DFT results

compound, space group, case, method, remark, result
zinc-blende AlAs, F-43m, "neutral As vacancy, 54-atom cell", SCAN, "doubtful: the moment doesn't fit the electron count, so bands are partly filled on this k-mesh", net μ_spin per cell 0.750 μ_B; maximum local spin moment 0.039 μ_B
PdAu, -, "film, in (110) orientation,, thickness ≈ 10 Å, indexed as {100} in the underlying cubic cell", PBEsol, doubtful, electronic density of states near the Fermi level (within about 0.2 eV) 0.856 states/eV per atom